According to r²SCAN-D4//ωB97X-D3(BJ), the electron-induced loss of a singly charged chlorine cation from gas-phase SiClBrI leaving neutral SiBrI and 2 free electrons (remark: not checked against measurements) has an Eth (thermochemical, 0 K) of 16.20 eV.

At the HSE06 on r²SCAN geometries level, one Ba interstitial in organosilicate glass (SiCOH) with one CH3 per Si (charge +1, Fermi level at mid-gap, mean over cells' lowest sites) (remark: not checked against measurements; the glass is a bond-switching model) shows a solution energy relative to a free Ba atom of -1.87 eV.

At the HSE06-D3(BJ)//r²SCAN+rVV10 level, the etch step (*Ge)2GeBr2 + HBr(g) → (*Ge)GeBr3 + *GeH (HBr breaking the Ge-Ge back bond; once the site has reacted with 1 Br2) on Ge(111) covered by 1 ML Br (one per top Ge atom) (1.25 nm² cell) (remark: r2SCAN+rVV10 missed its lab check on barriers; a barrierless path may exist; a higher saddle may lie on the way; an adsorbed atom starts beneath the surface; includes the strain of a crowded layer; other bonds change too; the saddle covers only a later part of the step) shows an activation energy from the initial state of 0.89 eV and a transition state energy with respect to the separated reactants of -0.82 eV.

According to HSE06, wurtzite GaN with Ca on 8.33% of the cation sites and Sn on 8.33% of the cation sites (stress-free, one quasi-random Ga40Ca4Sn4N48 cell) (remark: not checked against measurements) has an a of 3.259 angstrom and a lattice constant c of 5.262 angstrom.

According to HSE06 (partly with r²SCAN force constants) + T-matrix and Boltzmann transport, Hf_In in cubic In2O3 (C2-symmetric In site, charge +1, no free-carrier scattering) (remark: the same calculation in r2SCAN missed its lab check on dopants that give free carriers; the defect's scattering is probably a little low) has a defect concentration nd that lowers κL by 10% at room temperature of 3e+20 cm^-3.

According to HSE06 on r²SCAN geometries, Sb-doped Si3Ge (P-4m2, 1.5×10²¹ cm⁻³, 12.5% of Ge sites substituted) (ordered alloy, periodic array of neutral dopants, at the undoped r2SCAN lattice, no spin-orbit coupling) (remark: this method missed its lab check) has a calculated shift in bandgap energy from the undoped to the doped crystal (host-like band edges) of -0.190 eV.

According to scalar-relativistic ωB97M-V, a two-atom system of uncharged S and As in free space (lowest electronic state found, spin-unrestricted) (remark: unlike r2SCAN's) has a net number of unpaired electrons at 0.4 Å of 1 and a net number of unpaired electrons at 0.6 Å of 1.

According to rev-vdW-DF2//r²SCAN+rVV10, the reaction [C2H3O2]* + Ru(tmm)(CO)3 → [C2H3O2]Ru(tmm)(CO)2* + CO (Ru(tmm)(CO)3 = tricarbonyl(trimethylenemethane)ruthenium) at a full inhibitor layer of acetic acid (bound by AcOH + OH* → C2H3O2* + H2O; 0.7 per nm²) on methylated amorphous SiO2 with 2.8 × 10¹⁴ Si-CH3/cm² and 1.4 × 10¹⁴ OH/cm² (SiOCH model) (1.45 nm² cell) (remark: not checked against measurements; an unconfirmed saddle; one patch of a glass that a learned potential made; the slab may have a lower form) has an ETS relative to the separated reactants of 1.58 eV and an activation barrier from the adsorbed state of 2.04 eV.

According to rev-vdW-DF2, the MoOI3 adsorbate on Mo(110) (remark: some starts fell apart, so it may be short-lived) has a ZPE change on adsorption of 0.01 eV, a net QTAIM charge on the adsorbate of -1.85 e, an adsorbate-induced work function change, one adsorbate per 1.12 nm² of -0.72 eV and a wavenumber of the stiffest harmonic adsorbate mode of 422 cm⁻¹.

According to DD-r²SCAN, As on Si's site next to interstitial Si in diamond cubic Si (space group Fd-3m) (in its lowest form at each charge) (remark: the pair may not be bound) has an Ω_rel for q = +3 with EF at the valence-band maximum of 15.5 Å³, a relaxation volume ΔV_rel of the +3 charge state, Fermi energy at the conduction band edge of 7.3 Å³, a (dE_f/dε_∥)_min over orientations, (001) biaxial strain, tension positive, q = +3, EF = E_VBM of -128 meV/%, an upper bound over defect orientations of the formation energy change per unit tensile biaxial strain in the (001) plane, charge +3, Fermi level at VBM of -108 meV/%, a rate of change of the formation energy with uniaxial-stress tensile strain along [110], q = +3, Fermi energy at the valence band edge, lowest value over orientations of -60 meV/% and a max. dE_f/dε over orientations (uniaxial stress ∥ [110], tensile ε > 0, q = +3, EF = E_VBM) of -45 meV/%.

At the TASK level, a stack of nitrided SiO2 on the polar faces of 4H-SiC (interface 1, the Si face, (0001), of 4H-SiC against nitrided SiO2) (remark: one small model of the interface; the same calculation in HSE06 missed its lab check) shows a valence band offset (VBM of 4H-SiC less that of amorphous SiO2) of 2.40 eV and a conduction band offset (CBM of amorphous SiO2 less that of 4H-SiC) of 3.14 eV.

According to PBEsol (partly with r²SCAN force constants) + T-matrix and Boltzmann transport, W on Si's site in 3C-SiC (space group F-43m) (charge +2, no free-carrier scattering, 1e20 defects/cm³) (remark: the same calculation in r2SCAN missed its lab check on dopants that give free carriers; the defect's scattering is probably a little low; from a small supercell, whose images affect the defect strongly) has a mean phonon relaxation rate due to defect scattering at 2 THz of 4.3 ns⁻¹, a mean phonon relaxation rate due to defect scattering at 3 THz of 66 ns⁻¹, a mean phonon relaxation rate due to defect scattering at 4 THz of 790 ns⁻¹, a mean phonon relaxation rate due to defect scattering at 6 THz of 120 ns⁻¹, a mean phonon relaxation rate due to defect scattering at 8 THz of 100 ns⁻¹ and a mean phonon relaxation rate due to defect scattering at 12 THz of 110 ns⁻¹.

At the PBEsol on r²SCAN+rVV10 geometries level, the 180° domain wall on (010) in polar orthorhombic (Pca21) Zr0.821Ce0.179O2 (with the tetragonal pattern reversed and the polar layers in register, which is locally Pbca, one random arrangement of 168 sites) (remark: not checked against measurements) shows a domain-wall energy of -9 mJ/m² and a mean barrier for the wall to move one step, held flat (with oxygen crossing the cation plane) of 271 mJ/m².

At the ωB97M-V//ωB97X-D3(BJ) level, the gas-phase dissociative electron attachment e⁻ + SiCl2(NHMe2) → SiCl(NHMe2) + Cl⁻ (remark: not checked against measurements) shows an Eth (thermochemical, 0 K) of 0.99 eV.

According to DD-PBE0, hydrogen interstitial (H_i) in a-In-Ga-Zn-O with In:Ga:Zn = 5:1:3 (mean over sites) (remark: a learned potential made the glass; not checked against measurements; only 4 of 24 sites gave a value; in r2SCAN it would probably ionise first at some sites; a larger cell would probably lower r2SCAN's barrier at most sites) has an Ea,min of the single hop from H on metal to hydroxyl, q = -1 of 0.99 eV.

At the ωB97M-V//r²SCAN+rVV10 level, the reaction Ga(acac)* + F* + Sn(acac)2(g) → Ga(acac)2* + SnF(acac)(g) at the added Ga atom (originally bonded to 6 F) on GaF3(01-12) with an extra GaF3 formula unit (2.01 nm² cell) (remark: not checked against measurements; a state may be metastable) shows a reaction energy of the ligand uptake step of -1.02 eV.